At the r²SCAN level, a WPtAu(100) slab (P4/nmm) (t_film = 5.5 Å) shows a surface energy of 1.91 J/m².